We ran LDA on a zinc dopant on a gallium site (ZnGa) in GaAuLi$_{2}$ (F-43m) (substitution level 1/8) and found that its electronic density of states near the Fermi level (within about 0.4 eV) is 0.299 states/eV per atom.
When the neutral yttrium self-interstitial (Y$_{\mathrm{i}}$) in InYN$_{2}$ (P4/mmm) (supercell of 32 atoms) is calculated with PBE, the electronic density of states near the Fermi level (within about 0.4 eV) is 0.138 states/eV per atom.